gas-phase abstraction Ni(tmeda)Cl2 + NH2 → Ni(CH3N(CH2)CH2CH2N(CH3)CH3)Cl2 + NH3, tmeda: tetramethylethylenediamine / ωB97X-D3(BJ) / length of the newly formed N–H bond in the second product 1.01 angstrom / Mayer bond order of the new N-H bond in the second product 1.00 / q_Hirshfeld(N) in product 2 -0.33 e